Simulation summary

| crystal | system | functional | remark | result |
|---|---|---|---|---|
| the reaction SiH3CH3* → CH3* + SiH3* on Sc/Si-terminated ScSi(010) (axes c < a < b) | - | RPBE//rev-vdW-DF2 | not checked against measurements; the program warned about an electronic state | reaction energy E_rxn, non-interacting separate adsorbates -0.01 eV |
| amorphous Al2O3 surface bearing 7.2 OH groups per nm² | reaction O-H* + IiPr → O* and (IiPr·H)* (IiPr = 1,3-diisopropylimidazol-2-ylidene), 2.22 nm² surface unit cell, gas-phase pressure of 10 Pa | transition-state theory on HSE06-D3(BJ)//r2SCAN+rVV10 | r2SCAN+rVV10 missed its lab check on sticking probabilities; no saddle was found; one patch of a glass that a learned potential made; the path is probably at a poor site; the product can fall back, so it assumes a further step that takes 1 s; the slab has a lower form | log10 of the net rate per site in s⁻¹ at 150 °C, ignoring competing reactions -1.9; log10 of the net rate per site in s⁻¹ at 250 °C, ignoring competing reactions -1.4; log10 of the net rate per site in s⁻¹ at 350 °C, ignoring competing reactions -1.2; log10 of the net rate per site in s⁻¹ at 450 °C, ignoring competing reactions -1.9 |